compound & space group & case & theory & remark & result \\
\hline
Sn6C & P-31c & - & GFN1-xTB (tight binding) & - & V/N 17.7 A^3/atom \\
Ni$_6$FeMn & P4/mmm, #123 & +1.5% biaxial strain in the (100) plane, other dimensions held & PBE & - & density of electronic states g(E) within roughly 0.2 eV on either side of the Fermi level 0.707 states/eV per atom; spin polarization around the Fermi energy -44.47 %; maximum spin magnetic moment on a single atom 3.357 μB; ΔE vs. the undeformed cell 5.512 meV atom⁻¹ \\
WMoN2 & P-3m1 & +2.4% biaxial strain in the (0001) plane, other dimensions held & PBE & - & density of electronic states g(E) within roughly 0.2 eV on either side of the Fermi level 0.470 states/eV per atom; average electron speed at the Fermi level 6.821 10⁵ m/s; ΔE vs. the undeformed cell 26.96 meV atom⁻¹; direction-averaged in-plane stress σ$_{ip}$ (positive for tension) 17.00 GPa \\
Na2Mg2CS & P4mm & - & PBE & doubtful: it includes the strain energy of another functional's geometry & ΔH$_f$ -0.24 eV atom⁻¹ \\
Nb$_3$W & P4/mmm, #123 & +1.6% biaxial strain in the (100) plane & revPBE & - & density of electronic states g(E) within roughly 0.2 eV on either side of the Fermi level 1.143 states/eV per atom; ΔE vs. the undeformed cell 4.741 meV atom⁻¹; direction-averaged in-plane stress σ$_{ip}$ (positive for tension) 2.842 GPa \\
AlIn$_3$O$_6$ & R3, #146 & -1.6% biaxial strain in the (0001) plane & PBEsol & doubtful & direction-averaged hole mass m$_h$ (harmonic mean) 2.041 mₑ \\
NiCoRuSi$_6$ & P3m1, #156 & - & PBE & doubtful: it includes the strain energy of another functional's geometry & ΔH$_f$ -0.36 eV atom⁻¹ \\
Al5GaN6 & P31m & -1.5% uniaxial strain along [0001] & LDA & - & V/N 10.2 A^3/atom \\